DFT results

Calculations on the (100) surface of BaMg2As2 in I4/mmm (8.6 Å film) with DFT (PBEsol) yield a surface formation energy of 0.9 J m⁻².